DFT results

Q: What does r2SCAN give for L12 TiPt$_{3}$ [Pm$\bar{3}$m]?
A: The current spin polarisation (positive for majority spin) is 0.00 %, the ω$_{p}$,min over all directions is 2.46 eV, the largest principal plasma frequency is 2.46 eV, the resistivity × mean free path (ρλ) is 36.5 10⁻¹⁶ Ω m², the resistivity times electron mean free path along the axis where the product is smallest is 36.5 10⁻¹⁶ Ω m² and the resistivity scaling figure of merit ρ$_{0}$ × λ (worst axis) is 36.5 10⁻¹⁶ Ω m².

Task: estimate the r2SCAN result for the Ta-Pt compound TaPt$_{2}$ [Cmcm].
Answer: current spin polarisation (positive for majority spin) 0.00 %, ω$_{p}$,min over all directions 3.89 eV, largest principal plasma frequency 4.66 eV, resistivity × mean free path (ρλ) 15.9 10⁻¹⁶ Ω m², resistivity times electron mean free path along the axis where the product is smallest 13.9 10⁻¹⁶ Ω m² and resistivity scaling figure of merit ρ$_{0}$ × λ (worst axis) 18.7 10⁻¹⁶ Ω m²

Q: What does r2SCAN+rVV10 give for Nb3Al2 [P4/mbm]?
A: The current spin polarisation (positive for majority spin) is 0.00 %, the root mean square Fermi velocity is 4.85 10⁵ m/s, the ω$_{p}$,min over all directions is 2.80 eV, the resistivity × mean free path (ρλ) is 19.0 10⁻¹⁶ Ω m², the resistivity times electron mean free path along the axis where the product is smallest is 10.7 10⁻¹⁶ Ω m² and the resistivity scaling figure of merit ρ$_{0}$ × λ (worst axis) is 31.3 10⁻¹⁶ Ω m².

Task: estimate the r2SCAN result for NbV2C [Cmcm].
Answer: current spin polarisation (positive for majority spin) 0.00 %, ω$_{p}$,min over all directions 3.97 eV, largest principal plasma frequency 4.17 eV, resistivity × mean free path (ρλ) 13.3 10⁻¹⁶ Ω m², resistivity times electron mean free path along the axis where the product is smallest 12.6 10⁻¹⁶ Ω m² and resistivity scaling figure of merit ρ$_{0}$ × λ (worst axis) 14.2 10⁻¹⁶ Ω m²

Q: What does r2SCAN give for the Ba-Mg-Pd compound BaMg$_{4}$Pd [Pmma]?
A: The current spin polarisation (positive for majority spin) is 0.00 %, the ω$_{p}$,min over all directions is 2.94 eV, the largest principal plasma frequency is 4.52 eV, the resistivity × mean free path (ρλ) is 17.8 10⁻¹⁶ Ω m², the resistivity times electron mean free path along the axis where the product is smallest is 14.9 10⁻¹⁶ Ω m² and the resistivity scaling figure of merit ρ$_{0}$ × λ (worst axis) is 28.0 10⁻¹⁶ Ω m².

Task: estimate the r2SCAN result for the Sc-Mo compound Sc$_{2}$Mo [C2/m].
Answer: current spin polarisation (positive for majority spin) 0.00 %, ω$_{p}$,min over all directions 2.18 eV, largest principal plasma frequency 2.70 eV, resistivity × mean free path (ρλ) 21.5 10⁻¹⁶ Ω m², resistivity times electron mean free path along the axis where the product is smallest 18.3 10⁻¹⁶ Ω m² and resistivity scaling figure of merit ρ$_{0}$ × λ (worst axis) 27.1 10⁻¹⁶ Ω m²

Q: What does r2SCAN+rVV10 give for Sr2Pd [C2/m]?
A: The current spin polarisation (positive for majority spin) is 0.00 %, the root mean square Fermi velocity is 4.22 10⁵ m/s, the ω$_{p}$,min over all directions is 2.29 eV, the resistivity × mean free path (ρλ) is 34.6 10⁻¹⁶ Ω m², the resistivity times electron mean free path along the axis where the product is smallest is 28.9 10⁻¹⁶ Ω m² and the resistivity scaling figure of merit ρ$_{0}$ × λ (worst axis) is 41.1 10⁻¹⁶ Ω m².

Q: What does r2SCAN give for the Sc-Pt-Al compound ScPt$_{5}$Al$_{2}$ [I4/mmm]?
A: The current spin polarisation (positive for majority spin) is 0.00 %, the ω$_{p}$,min over all directions is 3.93 eV, the largest principal plasma frequency is 4.76 eV, the resistivity × mean free path (ρλ) is 21.9 10⁻¹⁶ Ω m², the resistivity times electron mean free path along the axis where the product is smallest is 17.5 10⁻¹⁶ Ω m² and the resistivity scaling figure of merit ρ$_{0}$ × λ (worst axis) is 25.1 10⁻¹⁶ Ω m².